{"compound": "amorphous In-Ga-Zn oxide (In:Ga:Zn = 1:3:2)", "system": "O atom (of a hydroxyl; neighbours Ga at 1.95 Å (which has 4 O), Zn at 2.00 Å (5 O), Zn at 2.22 Å (4 O); H at 1.003 Å; 1.0 Å from the defect) at interstitial H (charge +1; as a hydroxyl; nearest metals Ga at 2.3 Å, Zn at 2.4 Å, Zn at 2.5 Å, Zn at 2.7 Å and Ga at 2.9 Å), 1 eV broadening, energy scale calibrated to ZnO's measured peak", "method": "r²SCAN with half a core hole", "remark": "not checked against measurements; a learned potential made the glass; includes a lasting rearrangement of the glass", "absolute height of the 1st of 3 peaks in the oxygen K-edge absorption spectrum [Mb]": 1.34, "O K-edge XAS intensity at the top of peak 2 of 3 (as a cross section) [Mb]": 1.17, "σ_abs at the 3rd of 3 O K-edge peaks [Mb]": 0.67}